Calculated properties

With DFT (PBEsol), we obtain for the band of the symmetric N-H stretch of weakly hydrogen-bonded NH2 bonded to Si (4 modes per cell) at the reacting site before the step Ru(chd)(CO)3 → Ru(chd)(CO)2* + CO (chd = 1,3-cyclohexadiene) on β-Si<sub>3</sub>N<sub>4</sub>(0001) with 6.0 NH<sub>2</sub>/nm² and 6.0 NH/nm² (cell area 1.5 nm²) an average length of the stretching bonds of 1.023 Å. Calculations on the band of the antisymmetric Mo-Cl stretch of Cl bonded to Ir and Mo (one mode per cell) at the reacting site after the step MoOCl4 → MoOCl3* + Cl* on pristine Ir(111) (cell area 1.0 nm²) with r2SCAN+rVV10 (remark: the product may have lower forms) yield an average length of the stretching bonds of 2.392 Å, a Cartesian interatomic force constant along the bond of 6.4 eV/Å² and a weight of the assigned motion in the band of 78 %. Calculations on the band of the O-H stretch of hydrogen-bonded OH bonded to Hf and Si (one mode per cell) at the reacting site before the step O-HfCl3* + glycol → O-HfCl2(OCH2CH2OH)* + HCl (earlier: HfCl4 binds at O-H and loses Cl as HCl) on SiO<sub>2</sub>(101) (α-cristobalite, 4.9 single silanols/nm²) (cell area 1.6 nm²) with DFT (PBEsol) yield an average length of the stretching bonds of 0.998 Å. Calculations on the band of the symmetric N-H stretch of hydrogen-bonded NH2 bonded to Al (one mode per cell) at the reacting site before the step N-H* + N-Hf(NH2)3* → (N)2Hf(NH2)2* + NH3 (earlier: HfCl4 binds at N-H and loses Cl as HCl, then NH3 replaces the grafted group's Cl with NH2, releasing HCl (three times)) on AlN(10-10), with one NH2 on each top Al and one H on each top N (0.9 nm² cell) with r2SCAN+rVV10 yield an average length of the stretching bonds of 1.018 Å, a Cartesian interatomic force constant along the bond of 39.0 eV/Å² and a length of the H···N hydrogen bond of 2.18 Å. With rev-vdW-DF2, we obtain for the band of the Hf-O stretch of O bonded to two Hf and Ru (mixed with the antisymmetric Hf-O stretch of O bonded to three Hf and Ru; Ru-O stretch of O bonded to two Hf and Ru; the higher in wavenumber of 2 such; one mode per cell) at the reacting site after the step O-H* + RuCp2 → O-Ru(C5H5)* + CpH on hydroxylated (-111) surface of monoclinic HfO<sub>2</sub> with 2.3 terminal OH/nm² and 2.3 bridging OH/nm² (cell area 1.3 nm²) (remark: the product may have lower forms) an average length of the stretching bonds of 2.054 Å. Calculations on the band of the antisymmetric Zn-O stretch of O bonded to Al and two Zn (mixed with the skeletal bend at Al bonded to two Cl and two O; one mode per cell) at the reacting site before the step O-H* + O-AlCl2* → (O)2AlCl* + HCl (earlier: AlCl3 monomer binds at O-H and loses Cl as HCl) on amorphous InGaZnO<sub>4</sub> surface model (OH coverage = 6.9 nm⁻²) (cell area 1.2 nm²) with r2SCAN+rVV10 (remark: one small patch, and a learned potential made the glass; other bonds also changed, which the equation doesn't show) yield an average length of the stretching bonds of 1.944 Å, a Cartesian interatomic force constant along the bond of 7.3 eV/Å² and a weight of the assigned motion in the band of 47 %. With r2SCAN+rVV10, we obtain for the band of the N-C stretch of CH2 bonded to C and N (mixed with the rock of CH3 bonded to C; the higher in wavenumber of 2 such; one mode per cell) at the reacting site after the step Si-H* + Hf(NEt2)4 → Si-Hf(NEt2)3* + HNEt2 on hydrogen-terminated silicon (100)-(2×1) with one hydrogen atom at each end of every dimer (cell area 1.2 nm²) (remark: the product may have lower forms) an average length of the stretching bonds of 1.451 Å, a Cartesian interatomic force constant along the bond of 19.0 eV/Å² and a weight of the assigned motion in the band of 33 %. Calculations on the band of the antisymmetric C-H stretch of CH3 bonded to Si (4 modes per cell) at the reacting site before the step O-H* + O-SiMe2(NMe2)* → (O)2SiMe2* + HNMe2 (earlier: SiMe2(NMe2)2 binds at O-H and loses NMe2 as HNMe2) on hydroxylated α-Al<sub>2</sub>O<sub>3</sub>(0001) surface with 15.3 bridging OH groups per nm² (cell area 1.4 nm²) with DFT (PBEsol) yield an average length of the stretching bonds of 1.104 Å.